Calculations on PdAgCu4Sn2 (space group Pm) with SG4 yield a density of states within about 0.4 eV of the Fermi energy of 0.313 states/eV per atom.
With LDA, we obtain for MoRu5 (space group P-6m2) a density of states within about 0.4 eV of the Fermi energy of 0.889 states/eV per atom.
Calculations on the neutral Au vacancy (V_{Au}) in Y3AuAl3Si2 (space group P31m) (54-atom supercell) with TM yield a density of states within about 0.4 eV of the Fermi energy of 0.424 states/eV per atom.
Calculations on BaYMnS4 (space group P2_1/m) with GGA-PBEsol yield a density of states within about 0.4 eV of the Fermi energy of 0.272 states/eV per atom, a spin polarization around the Fermi energy of 93.26 % and a max. atomic spin moment ms of 3.135 Bohr magnetons.
With SOGGA, we obtain for MgCr5Se8 (space group I-4m2) a density of states within about 0.4 eV of the Fermi energy of 0.304 states/eV per atom, a spin polarization around the Fermi energy of 97.30 % and a max. atomic spin moment ms of 3.475 Bohr magnetons.
Calculations on Sn substituting for In (next to 2 In and 10 Sr) in Sr7In3O2 (space group P2/m) (1 in 6) with LDA yield a density of states within about 0.4 eV of the Fermi energy of 0.401 states/eV per atom.
With r²SCAN, we obtain for Bi on the Ti site (Bi_{Ti}) in Cr3Si-type Ti3Pt (on 1 of 24 sublattice sites) a density of states within about 0.4 eV of the Fermi energy of 1.080 states/eV per atom.
Calculations on Ge on the In site (Ge_{In}) in MgIn2Bi (space group P4/mmm) (on 1 of 16 sublattice sites) with r²SCAN (remark: doubtful: this method may have relaxed the cell to another structure than the given one) yield a density of states within about 0.4 eV of the Fermi energy of 0.392 states/eV per atom.
With HSEsol, we obtain for ScZr5Rh6 (space group Cmmm) a density of states within about 0.4 eV of the Fermi energy of 0.730 states/eV per atom.
Calculations on Ta on the Pu site (Ta_{Pu}) in C15 PuIr2 (on 1 of 8 sublattice sites) with r²SCAN yield a density of states within about 0.4 eV of the Fermi energy of 1.429 states/eV per atom, a spin polarization around the Fermi energy of 53.65 %, a M_tot per cell of 33.47 Bohr magnetons and a max. atomic spin moment ms of 4.979 Bohr magnetons.
With HSE, we obtain for Nb3WMo6 (space group P21/m) a density of states within about 0.4 eV of the Fermi energy of 0.420 states/eV per atom.
Calculations on Ta on the W site (Ta_{W}) in WH (space group P-3m1) (on 1 of 18 sublattice sites) with GGA-PBEsol yield a density of states within about 0.4 eV of the Fermi energy of 0.391 states/eV per atom.
With GGA-PBEsol, we obtain for Al on the Ga site (Al_{Ga}) in Au5AgGa (space group P4/mmm) (on 1 of 4 sublattice sites) a density of states within about 0.4 eV of the Fermi energy of 0.302 states/eV per atom.
Calculations on C substituting for P in LaPt2SnP (space group Cmme) (1 in 6) with GGA-PBEsol yield a density of states within about 0.4 eV of the Fermi energy of 0.480 states/eV per atom.
Calculations on Ag on the Ni site (Ag_{Ni}) (site 1 of 4) in NbNi9Si2 (space group P4/mmm) (on 1 of 36 sublattice sites) with r²SCAN yield a density of states within about 0.4 eV of the Fermi energy of 0.569 states/eV per atom.
With r²SCAN, we obtain for Hg on the In site (Hg_{In}) in Ni3Sn-type Ti3In (on 1 of 6 sublattice sites) (remark: doubtful: the average over energy may be far from the value at the Fermi level itself, and can even change the other way) a density of states within about 0.4 eV of the Fermi energy of 1.177 states/eV per atom.